DFT results

Compound & Space group & Functional & Result \\
\hline
V$_2$MoNi & P4/mmm & r²SCAN & μ_0M_s 0.36 T; spin polarization at E$_F$ 27 % \\
Zr$_3$Cr$_2$Mn$_7$ & R$\bar{3}$m & r²SCAN & μ_0M_s 0.40 T; spin polarization at E$_F$ 7 % \\
Ba4AuIn2 & I4/mmm & r²SCAN & μ_0M_s 0.027 T; spin polarization at E$_F$ 2 % \\
MnSnTe$_4$ & P2/m & r²SCAN+rVV10 & μ_0M_s 0.20 T; spin polarization at E$_F$ 36 % \\
CuRh$_3$O$_6$ & R3 & r²SCAN & μ_0M_s 0.23 T; spin polarization at E$_F$ -98 % \\
CuCoFeF$_6$ & P4$_2$nm & r²SCAN+U & μ_0M_s 0.22 T \\
Eu3SbN & Pm-3m & r²SCAN+rVV10 & μ_0M_s 1.98 T; spin polarization at E$_F$ 95 % \\
Fr$_4$RbBr$_4$ & I4/m & r²SCAN+rVV10 & μ_0M_s 0.020 T; spin polarization at E$_F$ 56 % \\
TiCrIrAl & F$\bar{4}$3m & r²SCAN & μ_0M_s 0.41 T; spin polarization at E$_F$ -100 % \\
Na$_8$VP$_4$ & Fd$\bar{3}$m & r²SCAN & μ_0M_s 0.039 T; spin polarization at E$_F$ 100 % \\
LiPaAsO & P4/nmm & r²SCAN & μ_0M_s 0.17 T; spin polarization at E$_F$ 91 % \\
RbCu2RhCl8 & P-3 & r²SCAN+rVV10 & μ_0M_s 0.085 T \\
KMgMoF$_6$ & Imma & r²SCAN+U & μ_0M_s 0.24 T \\
KUI$_2$Br$_8$ & P$\bar{1}$ & r²SCAN+rVV10 & μ_0M_s 0.024 T \\
Mn$_2$IrBr$_8$ & C2/m & r²SCAN+U+rVV10 & μ_0M_s 0.35 T; spin polarization at E$_F$ 100 % \\
Ta$_2$Co$_{21}$B$_6$ & Fm$\bar{3}$m & r²SCAN & μ_0M_s 1.01 T; spin polarization at E$_F$ -40 % \\
TiCuAl & Amm2 & r²SCAN & μ_0M_s 0.35 T; spin polarization at E$_F$ 16 % \\
Tl$_2$CeBiSe$_4$ & P2/m & r²SCAN+rVV10 & μ_0M_s 0.048 T \\
CsMo(SO4)2 & P-3 & r²SCAN+U & μ_0M_s 0.18 T \\
Na$_4$CeNp$_3$S$_8$ & R$\bar{3}$m & r²SCAN & μ_0M_s 0.39 T \\
MnGe$_2$F$_6$ & C2/c & r²SCAN+U & μ_0M_s 0.43 T \\
La2NiPtN & P4/mmm & r²SCAN & μ_0M_s 0.057 T; spin polarization at E$_F$ -11 % \\
AcTi$_4$S$_8$ & R$\bar{3}$m & r²SCAN & μ_0M_s 0.003 T; spin polarization at E$_F$ 13 % \\
Ti$_4$Ni$_2$In$_5$ & P2/m & r²SCAN & μ_0M_s 0.030 T; spin polarization at E$_F$ 1 % \\